Simulation summary

With rVV10, we obtain for antimony substituting for selenium in 1T-VSe2 (1/18 substitution) a near-Fermi-level density of states (DOS, window half-width ≈ 0.4 eV) of 0.692 states/eV per atom, a spin polarization near EF of 7.51 %, a total spin moment per cell of 5.182 μB and a maximum atom-resolved spin moment of 1.086 μB.

With optB86b-vdW, we obtain for the (110) surface plane of tetragonal Y3Ru2Zn (space group P4/mmm, tetragonal) (slab thickness = 9.6 Å) (remark: doubtful) a near-Fermi-level density of states (DOS, window half-width ≈ 0.2 eV) of 0.817 states/eV per atom.